Within r2SCAN+D3(BJ), monoclinic Y₄ScInN₆ (space group #6) (remark: doubtful: it includes the strain energy of another functional's geometry) is found to have a ΔEf of -1.7 eV/atom.

CdHgZnS3 (space group Cm) was studied in PBEsol, where its ΔEf equals -0.5 eV/atom.

Within LDA, cubic Cu₃BiSe₄ (space group #215) is found to have a ΔEf of -0.1 eV/atom.

monoclinic V₂WO₈ (space group #8) was studied in MS-PBEl, where its ΔEf equals -2.1 eV/atom.

Within r2SCAN, monoclinic Ta₃TiCN₃ (space group #6) is found to have a ΔEf of -1.1 eV/atom.

tetragonal Sn₄CdTe₅ (space group #87) was studied in r2SCAN, where its ΔEf equals -0.3 eV/atom.

Within LDA, MgPt6Zn (space group Fm-3m) is found to have a ΔEf of -0.5 eV/atom.

Within LDA, trigonal Al₃As₂Sb (space group #156) is found to have a ΔEf of -0.3 eV/atom.